According to MACE-MPA-0+D3(BJ) (machine-learned potential), Ce3TiO8 (C2/m) has a compression modulus of 204 GPa.

According to SevenNet-0 (machine-learned potential), Al$_{2}$CuIr (P4/mmm) has a compression modulus of 184 GPa.